First-principles data

Crystal	Symmetry	Method	Remark	Average electron effective mass [m_0]
BaRa₃Te₄	Pm3̄m	DFT (r2SCAN)	-	0.40
H₈N₂ClF	F4̄3m	rVV10	-	0.44
TeP₂O₆F₂	P3̄	HSE06+D3	-	1.15
K₂Au₂ZrTe₄	C222	BLYP	-	0.25
Ta₂RuNiSn₂	I4̄2d	LAK	-	0.67
K₂SBr₅Cl	I4mm	PBEsol+D3(BJ)	-	0.25
Ca3InN3	Cmcm	DFT (r2SCAN)	-	0.22
Cu₄Mg₂SiGeSe₇S	Pm	DFT (r2SCAN)	-	0.18
Bi7SbS12	Pm	r²SCAN+D3(BJ)	-	0.50
ordered Hf₁.₇₅Ti₁.₂₅N₄	Pm	DFT (r2SCAN)	doubtful	1.33
K3RbLi4Te4	I4mm	DFT (r2SCAN)	-	0.27
Ca2MgO3	P-3m1	hybrid DFT (HSE06)	-	0.65